DFT results

According to HISS, a sheet of RhBr₃ (rhodium(III) bromide) (C2/m) (4 layers) has a calculated E_gap of 3.37 eV.